{"compound": "amorphous indium zinc oxide with an atomic In:Zn ratio of 1:3", "system": "O atom (bonded to 2 In and 2 Zn; 3.09 Å from the defect) at interstitial H (charge -1; as H on metal; nearest metals Zn at 1.7 Å, Zn at 1.8 Å, In at 2.7 Å, Zn at 2.7 Å and Zn at 2.9 Å)", "method": "LAK on r²SCAN geometries", "remark": "such values missed their lab check; a learned potential made the glass; usually not the lowest form at this charge", "quadrupole coupling C_Q of ¹⁷O [MHz]": -1.17}
{"compound": "InGaZnO4 in the amorphous phase", "system": "Ga atom (bonded to 5 O; 3.99 Å from the defect) at an O vacancy holding one H (charge -1; as H on metal; the missing O was bonded to 1 In, 1 Ga and 1 Zn; nearest metals In at 1.8 Å, Zn at 1.9 Å, Ga at 2.1 Å, In at 2.7 Å and In at 3.5 Å)", "method": "HSE06 on r²SCAN geometries", "remark": "such values missed their lab check; a learned potential made the glass; it may ionize in a larger cell; metals trap two of the electrons, and in HSE06 such forms are almost never as stable as charge +1", "quadrupole coupling C_Q of ⁷¹Ga [MHz]": -26.8}
{"compound": "initially bare Si(100), with buckled dimers (p(2×2)), then modified (added HBr: 1.7 per nm²)", "system": "recoil ejection of Br from the surface, kick along the outward normal to the Br atom, which has 1 Br-Si bond to the surface and is outermost, 1.18 nm² cell at 0 K", "method": "r²SCAN molecular dynamics", "remark": "not checked against measurements", "outward kinetic energy left to the Br once it has escaped (estimated after a recoil of 5.03 eV) [eV]": 0.26, "outward kinetic energy left to the Br once it has escaped (estimated after a recoil of 5.397 eV) [eV]": 0.67}
{"compound": "C(CHC)CHCHCHCHCH ring adsorbed on Ru(10-11)", "method": "rev-vdW-DF2", "shortest bond from adsorbate C to surface Ru [Å]": 2.07, "longest C-C bond length within the adsorbate [Å]": 1.47}
{"compound": "In0.25Ga0.75N(10-10) surface without adsorbates", "system": "reaction NH3(g) → NH2* + H* (dissociative adsorption; NH2 goes to the Ga atom and H to the N atom) at two bonded surface atoms (bare Ga and bare N), 1.39 nm² surface cell", "method": "rev-vdW-DF2//r²SCAN+rVV10", "remark": "r2SCAN+rVV10 missed its lab check on barriers; one random arrangement of the alloy", "activation barrier (from the adsorbed state) [eV]": 0.84, "transition-state energy (relative to the separated reactants) [eV]": -0.64, "reverse barrier [eV]": 1.17}
{"compound": "Ge–H bond oxidation in GeH(GeH3)2-H (germanium cluster model) by aqueous H2O2", "system": "6 additional explicit water molecules, 1 M etchant, single-step oxidation", "method": "ωB97M-V/SMD//B3LYP-D4", "remark": "this method missed its lab check", "electronic energy of the reactant complex relative to the separated reactants [kJ/mol]": -28.1, "electronic energy of the product complex relative to the separated reactants [kJ/mol]": -397.2}
{"compound": "free-standing Hf0.5Zr0.5O2 slab (parent phase: monoclinic P21/c, orientation: (011), cation layers: 8)", "system": "layered Hf/Zr ordering, 1 adsorbed H2O per face, 38 Å² surface cell", "method": "one-shot HSE06 on r²SCAN+rVV10 orbitals and geometries", "remark": "not checked against measurements; sensitive to the arrangement of H; the k-mesh can miss a band edge", "electron affinity (from the bulk band edge, mean of both faces) [eV]": 1.46}
{"compound": "gas-phase reaction cyclo[C(CH(CH3)2)CH2CH2C(CH3)CHCH] → cyclo[C(C(CH2)(CH3))CH2CH2C(CH3)CHCH] + H2", "method": "rev-vdW-DF2//PBE0-D3(BJ)", "remark": "not checked against measurements", "reaction enthalpy at 298 K [kJ/mol]": 89.0}
{"compound": "the reaction cyclo[C(CH2CH3)(SiI2)CHCHCHCH]* → cyclo[C(CH2CH3)(SiI)CHCHCHCH]* + I* on Si-terminated CoSi2(111)", "method": "optB88-vdW//rev-vdW-DF2", "remark": "not checked against measurements", "reaction energy (each species adsorbed separately) [eV]": -0.56}
{"compound": "adsorbed Co monomer on compressively strained Cu(100) (1.5%, biaxial)", "method": "transition-state theory on RPBE with r²SCAN+rVV10's prefactor", "remark": "not checked against measurements", "rate per path of hopping in the easiest direction (25 °C) [s⁻¹]": 3100, "rate per path of hopping in the easiest direction (100 °C) [s⁻¹]": 210000, "rate per path of hopping in the easiest direction (250 °C) [s⁻¹]": 2.5e+07, "rate per path of hopping in the easiest direction (400 °C) [s⁻¹]": 3.5e+08}
{"compound": "CH3OH(a) → CH3O(a) + H(a) on the Ir(211) facet", "method": "RPBE//rev-vdW-DF2", "activation barrier from the adsorbed reactant [eV]": 0.58, "energy of the transition state relative to the gas-phase reactant [eV]": 0.31}
{"compound": "aqueous species Fe(CN)6³⁻", "system": "octahedral, doublet, ligand bound by 6 C; ligand, in any protonation state: cyanide", "method": "ωB97M-V/SMD//B3LYP-D4 with no outer waters", "remark": "a species' energy may be somewhat high, as it was relaxed in another filling of its open shell", "intrinsic atomic orbital charge on Fe [e]": 0.92, "mean intrinsic atomic orbital charge per CN ligand [e]": -0.65, "spin population on Fe": 1.08}
{"compound": "a-In–Ga–Zn–O with cation ratio In:Ga:Zn = 1:1:4", "system": "O atom (bonded to 1 In and 3 Zn at 1.94 to 2.14 Å), defect-free, melt-quenched sample 4", "method": "HSE06 on r²SCAN geometries", "remark": "such values missed their lab check; a learned potential made the glass", "quadrupole coupling C_Q of ¹⁷O [MHz]": 3.19}
{"compound": "reaction Al(C2H5)2(MeCp)* → Al(C2H5)2* + (MeCp)* on Al/Sc-terminated Al3Sc(111)", "method": "harmonic transition-state theory on r²SCAN+rVV10//rev-vdW-DF2", "remark": "the same calculation in rev-vdW-DF2 missed its lab check on barriers", "log10 of the forward rate constant in s⁻¹ (200 °C)": 10.9, "log10 of the forward rate constant in s⁻¹ (300 °C)": 11.3, "log10 of the forward rate constant in s⁻¹ (400 °C)": 11.5, "log10 of the backward rate constant in s⁻¹ (300 °C, per site at unit coverages)": 2.7, "log10 of the reaction probability per collision from the gas (300 °C)": 0.0}
{"compound": "4H-carborundum", "space_group": "P63mc", "system": "point defect Al_C, Wyckoff 2b site, 4-fold coordinated by Si, mean neighbour distance 1.88 Å", "method": "r²SCAN with HSE06 band edges", "remark": "a lower state may be missing; a charge may not be stable; the host's gap may be too narrow; this method missed its lab check", "transition level above valence band (+2/+1) [eV]": 0.88, "transition level below conduction band (+2/+1) [eV]": 2.26}
{"compound": "hafnium(III) nitride", "space_group": "Fm-3m", "system": "point defect Li_Hf", "method": "PBEsol on r²SCAN geometries", "remark": "not checked against measurements", "solution energy (against bulk Li and bulk Hf) [eV]": 0.71}